Calculated properties

compound	symmetry	system	method	result
RbReCl6 (rubidium rhenium chloride)	R-3, rhombohedral	+0.5% (10-10) biaxial strain	DFT-PBEsol	lowest zone-center optical phonon frequency (negative if imaginary) 38.96 cm⁻¹
VSi (vanadium silicide)	P213, cubic	-	DFT-HSE06	lowest zone-center optical phonon frequency (negative if imaginary) 166.5 cm⁻¹
pyrochlore V2Lu2O7	-	+1.2% uniaxial strain parallel to [110]	DFT-r2SCAN	lowest zone-center optical phonon frequency (negative if imaginary) -93.46 cm⁻¹
ordered In0.8Ga0.2As0.8Sb0.2	I-4m2, tetragonal	-0.75% (001) biaxial strain	DFT-r2SCAN	lowest zone-center optical phonon frequency (negative if imaginary) 36.27 cm⁻¹
CaMg2Cd3 intermetallic	P4/mmm, tetragonal	-	MACE-MPA-0 (machine-learned potential)	lowest zone-center optical phonon frequency (negative if imaginary) 58.81 cm⁻¹
La2SH4	R-3m, rhombohedral	-	DFT-PBEsol	lowest zone-center optical phonon frequency (negative if imaginary) 86.54 cm⁻¹; relative permittivity εr (electronic contribution, averaged over directions) 7.371; direction-averaged n(0) 2.715; extraordinary minus ordinary refractive index -0.101
V2Co	Fmmm	-	DFT-r2SCAN	lowest zone-center optical phonon frequency (negative if imaginary) 172.9 cm⁻¹
AuNbF6 (gold niobium fluoride)	Fm-3m, cubic	-	DFT (LDA)	lowest zone-center optical phonon frequency (negative if imaginary) -56.34 cm⁻¹
RuGa2 intermetallic	Fddd, orthorhombic	pressure: 3 GPa	DFT-HSE06	lowest zone-center optical phonon frequency (negative if imaginary) 81.01 cm⁻¹
BiCsSeTe	R3m, rhombohedral	-	PET-MAD-S 1.6 (machine-learned potential)	lowest zone-center optical phonon frequency (negative if imaginary) 39.67 cm⁻¹; mean κ_lat (T = 300 K) 0.948 W m⁻¹ K⁻¹; κph(300 K) perpendicular to the c axis 0.959 W m⁻¹ K⁻¹; lattice thermal conductivity parallel to c (300 K) 0.927 W m⁻¹ K⁻¹; mean κ_lat of the monoisotopic crystal at room temperature 0.949 W m⁻¹ K⁻¹
ordered LiHgP0.5Sb0.5	R3m, rhombohedral	keeping the Li2Cd2PSb lattice	DFT-PBEsol	lowest zone-center optical phonon frequency (negative if imaginary) 27.41 cm⁻¹
SnSi4C	Imm2, orthorhombic	pressure: 12 GPa	DFT (LDA)	lowest zone-center optical phonon frequency (negative if imaginary) 75.21 cm⁻¹